Calculated properties

- C2H4As4 (Cc, No. 9): r2SCAN+D3(BJ) m_e* 0.67 m_e
- Al2Ga5Sb7 (I-4m2, No. 119), uniaxial strain ε = -1.2% along [001]: DFT-PBEsol m_e* 0.03 m_e
- ZnGeF6 (P-31c, No. 163): DFT (r2SCAN) m_e* 0.51 m_e
- AgCsO2 (Pmmm, No. 47): DFT-PBEsol m_e* 0.78 m_e
- Zn2SSe (R3m, No. 160), 3 GPa: PBEsol+D3 m_e* 0.14 m_e
- double perovskite AuAgCs2Cl6 (I4/mmm, No. 139): optB88-vdW m_e* 0.29 m_e
- SiO2 (P6_322, No. 182), uniaxial strain ε = -2% along [1-100]: hybrid DFT (HSE06) m_e* 0.57 m_e [experiment: SiO2 (amorphous): electron mass 0.5 m_e (film, tunnelling effective mass, thermally grown thin oxide, Fowler-Nordheim tunnelling)]
- Rh2Cd2RbKCl12 (C2, No. 5): DFT-PBEsol (remark: doubtful) m_e* 5.05 m_e